Simulation summary

| formula | symmetry | system | functional | result |
|---|---|---|---|---|
| tetragonal Al3 Mn2 Ni1 | P4/mmm | (110) surface plane, film thickness 3.9 Å | r2SCAN | work function φ 4.52 eV |
| tetragonal Co5 Ir3 | I4/mmm | Ir_Co^0 (next to 6 Co and 6 Ir), 32 atoms/cell | r2SCAN | mean radial displacement of the defect's first coordination shell (positive outward) 0.030 angstrom; maximum displacement of a host atom from its unrelaxed position 0.047 angstrom |